First-principles data

HSE gives the (110) face of Hg$_{2}$MgS$_{3}$ (space group Cmc2$_{1}$, orthorhombic) (top layer MgHgS$_{2}$, then MgHgS$_{2}$, from the bulk band edges) an electron affinity χ of 4.7 eV.

r²SCAN predicts that the (001) face of Sr$_{2}$P$_{2}$O$_{7}$ (space group Pnma, orthorhombic) (top layer O (out of 3 O), then P, O, 2 O (out of 3 O) and Sr) has a height of occupied surface states above the valence-band maximum (VBM) of 1.83 eV, a depth of empty surface states below the conduction band minimum of 0.78 eV and a half the trace of the surface stress tensor (tensile positive) of 0.2 N/m.

HSE gives a disordered solid solution of Cd$_{x}$Zn$_{1-x}$Te (x = 0.114) (space group F-43m, cubic) a calculated band gap including spin-orbit coupling of 1.94 eV and a calculated bowing parameter b of the energy gap of 0.30 eV.

r2SCAN+rVV10 with HSE06 band edges predicts that a missing Ac atom in BiAc$_{2}$Rb$_{3}$S$_{6}$ (space group C2/m, monoclinic) (remark: further charges may be stable) has an E(+3/+1) - E$_{VBM}$ of 0.83 eV, an E$_{CBM}$ - E(+3/+1) of 2.93 eV, an E(+1/-3) - E$_{VBM}$ of 1.28 eV and an E$_{CBM}$ - E(+1/-3) of 2.48 eV.

r2SCAN on a learned potential's paths predicts that Sr migration by the vacancy mechanism in Sr5NbN5 (space group Pbcm) (charge: 2, path: the easiest that leads in all three directions) has a 3D migration barrier of 1.28 eV.

r²SCAN predicts that the (20-1) face of V$_{4}$Ba$_{3}$O$_{13}$ (space group C2/c, monoclinic) (top layer O, then O and VO$_{3}$, from the bulk band edges) has an electron affinity χ of 4.4 eV.

r²SCAN gives the (010) face of IrCuCa$_{3}$O$_{6}$ (space group C2/c, monoclinic) (top layer Ca$_{2}$O$_{2}$, then Ca, from the bulk band edges) an electron affinity χ of 2.8 eV.

r2SCAN+U+rVV10 predicts that the (10-10) face of W$_{2}$Cs$_{3}$Cl$_{9}$ (space group P6$_{3}$/mmc, hexagonal) (top layer half a plane of CsCl, then 2 Cl, CsW, Cl, 2 Cl, Cl, CsW, 2 Cl, CsCl and 2 Cl) has a γ$_{surf}$ of 0.2 J/m2.

HSE predicts that the (001) face of RhScMgO$_{4}$ (space group Imma, orthorhombic) (top layer half a plane of Mg, then Rh$_{2}$O$_{4}$, from the bulk band edges) has a valence band maximum below the vacuum level of 4.8 eV.

HSE predicts that a La-on-Hg substitution in HgMgSe$_{2}$ (space group P-4m2, tetragonal) has an E(+1/0) - E$_{VBM}$ of 1.50 eV and an E$_{CBM}$ - E(+1/0) of 0.01 eV.

HSE predicts that an O-on-As substitution in Al$_{4}$SbAs$_{3}$ (space group P-43m, cubic) has an E(+1/-1) - E$_{VBM}$ of 0.85 eV and an E$_{CBM}$ - E(+1/-1) of 0.51 eV.

r2SCAN+rVV10 gives a self-trapped hole in CuTiPSe5 (space group P-1) a polaron self-trapping energy of 0.01 eV, an E$_{t}$ − E$_{v}$ of 0.19 eV and an energy cost of the lattice distortion of 0.18 eV.